Simulation summary

Task: estimate the DFT-PBEsol result for TiGaPt10P2 (I4/mmm).
Answer: ΔH_f -0.59 eV/atom